Computed values

[r2SCAN] SnPbTeSe [P1] (remark: doubtful: it includes the strain energy of another functional's geometry): formation energy = -0.5 eV per atom